Computed values

β-silicon nitride, Vac_N–Si_N, charge -1, spin 1/2, on the N site with 3 Si at a mean 1.74 Å and the N site with 3 Si at a mean 1.74 Å, about C1 symmetry, nucleus: N with 3 Si at 1.71 to 1.76 Å, 1.76 Å from the atom with the most spin by r2SCAN on HSE06 geometries (remark: this charge is never the stable one) => quadrupole coupling eQVzz/h of ¹⁴N -2.50 MHz, net spin on the atom (in its Voronoi cell) 0.023 electrons